Computed values

| formula | case | method | remark | result |
|---|---|---|---|---|
| amorphous Ga-Zn-O with Ga:Zn = 1:1 | O atom (bonded to 2 Ga and 1 Zn at 1.83 to 2.05 Å) (the lower in coupling of 2 such), pristine structure from quench run 1 | r2SCAN | such values missed their lab check; a learned potential made the glass | electric quadrupole coupling constant C_Q of the O-17 nucleus 4.92 MHz; electric-field-gradient (EFG) asymmetry η 0.21 |
| a-InGaZnO₄ at a low density of 4.75 g/cm³ | O atom (bonded to 1 In, 1 Ga and 1 Zn; 2.69 Å from the defect) at interstitial H (charge -1; as a hydroxyl; nearest metals Ga at 2.4 Å, In at 2.5 Å, In at 2.6 Å, In at 2.8 Å and Ga at 3.0 Å) | r2SCAN | such values missed their lab check; a learned potential made the glass; it may ionize in a larger cell; metals trap two of the electrons, and in HSE06 such forms are almost never as stable as charge +1; the sign means little, as η is near 1 | electric quadrupole coupling constant C_Q of the O-17 nucleus -5.22 MHz; electric-field-gradient (EFG) asymmetry η 1 |
| amorphous In-Ga-O with In:Ga = 1:5 | O atom (bonded to 2 In and 2 Ga; 2.78 Å from the defect) at an O vacancy (charge +2; the missing O was bonded to 1 In and 2 Ga; nearest metals Ga at 2.0 Å, In at 2.4 Å, Ga at 2.5 Å, Ga at 3.4 Å and Ga at 3.7 Å) | r2SCAN | such values missed their lab check; a learned potential made the glass; the structure isn't a minimum in HSE06; includes a lasting rearrangement of the glass | electric quadrupole coupling constant C_Q of the O-17 nucleus -3.17 MHz; electric-field-gradient (EFG) asymmetry η 0.80 |
| amorphous oxide with a metal composition of In:Ga:Zn = 5:1:6 | O atom (bonded to 3 In and 1 Zn at 2.01 to 2.29 Å), pristine structure from quench run 2 | LAK on r2SCAN geometries | such values missed their lab check; a learned potential made the glass | electric quadrupole coupling constant C_Q of the O-17 nucleus 2.07 MHz |
| amorphous In-Zn oxide (In:Zn = 2:1) | O atom (neighbours In at 2.05 Å (which has 4 O), In at 2.16 Å (6 O), In at 2.38 Å (6 O), In at 2.41 Å (6 O); 1.82 Å from the defect) at an O vacancy (charge +2; the missing O was bonded to 3 In; nearest metals In at 2.2 Å, In at 2.4 Å, In at 2.6 Å, In at 3.2 Å and Zn at 3.3 Å) | r2SCAN | such values missed their lab check; a learned potential made the glass; the sign means little, as η is near 1 | electric quadrupole coupling constant C_Q of the O-17 nucleus 2.45 MHz; electric-field-gradient (EFG) asymmetry η 0.89 |
| amorphous oxide with a metal composition of In:Ga:Zn = 1:4:1 | O atom (bonded to 2 Ga and 1 Zn; 3.47 Å from the defect) at an O vacancy holding one H (charge -1; as H on metal; the missing O was bonded to 3 Ga; nearest metals Ga at 1.8 Å, Ga at 2.2 Å, Ga at 2.4 Å, Ga at 2.8 Å and Zn at 3.2 Å) | HSE06 on r2SCAN geometries | such values missed their lab check; a learned potential made the glass; it may ionize in a larger cell; metals trap two of the electrons, and in HSE06 such forms are almost never as stable as charge +1 | electric quadrupole coupling constant C_Q of the O-17 nucleus 5.17 MHz |
| amorphous In-Zn-O with In:Zn = 1:3 | O atom (bonded to 4 Zn at 1.90 to 2.06 Å), pristine structure from quench run 3 | HSE06 on r2SCAN geometries | such values missed their lab check; a learned potential made the glass | electric quadrupole coupling constant C_Q of the O-17 nucleus -2.47 MHz |
| amorphous In-Zn-O with In:Zn = 1:1 | O atom (bonded to 4 In; 3.38 Å from the defect) at interstitial H (charge +1; as a hydroxyl; nearest metals In at 2.6 Å, Zn at 2.6 Å, In at 2.7 Å, In at 2.9 Å and In at 3.0 Å) | r2SCAN | such values missed their lab check; a learned potential made the glass; includes a lasting rearrangement of the glass | electric quadrupole coupling constant C_Q of the O-17 nucleus -2.76 MHz; electric-field-gradient (EFG) asymmetry η 0.48 |
| amorphous In-Ga-Zn oxide (In:Ga:Zn = 4:2:3) | O atom (bonded to 2 Ga and 1 Zn at 1.85 to 1.89 Å), defect-free, quenched sample 6 | HSE06 on r2SCAN geometries | such values missed their lab check; a learned potential made the glass | electric quadrupole coupling constant C_Q of the O-17 nucleus 5.01 MHz |
| amorphous oxide with a metal composition of In:Ga:Zn = 10:1:1 | O atom (bonded to 4 In; 3.02 Å from the defect) (the higher in coupling of 2 such) at an O vacancy (charge +2; the missing O was bonded to 4 In; nearest metals In at 2.1 Å, In at 2.3 Å, In at 2.7 Å, In at 2.9 Å and In at 3.2 Å) | r2SCAN | such values missed their lab check; a learned potential made the glass | electric quadrupole coupling constant C_Q of the O-17 nucleus 3.34 MHz; electric-field-gradient (EFG) asymmetry η 0.66 |
| amorphous oxide with a metal composition of In:Ga:Zn = 1:1:2 | O atom (of a hydroxyl; neighbours Zn at 1.97 Å (which has 6 O), Ga at 2.17 Å (5 O), In at 2.22 Å (5 O); H at 1.000 Å; 1.0 Å from the defect) at interstitial H (charge -1; as a hydroxyl; nearest metals Zn at 2.5 Å, Zn at 2.5 Å, Zn at 2.6 Å, Ga at 2.7 Å and In at 2.8 Å) | HSE06 on r2SCAN geometries | such values missed their lab check; a learned potential made the glass; metals trap two of the electrons, and in HSE06 such forms are almost never as stable as charge +1; includes a lasting rearrangement of the glass | electric quadrupole coupling constant C_Q of the O-17 nucleus -4.62 MHz; electric-field-gradient (EFG) asymmetry η 0.55 |
| amorphous oxide with a metal composition of In:Ga:Zn = 3:1:2 | O atom (bonded to 2 In and 1 Zn; 3.91 Å from the defect) at interstitial H (charge +1; as a hydroxyl; nearest metals In at 2.6 Å, In at 2.6 Å, In at 2.7 Å, Ga at 2.8 Å and Ga at 2.9 Å) | HSE06 on r2SCAN geometries | such values missed their lab check; a learned potential made the glass; the sign means little, as η is near 1 | electric quadrupole coupling constant C_Q of the O-17 nucleus -4.95 MHz |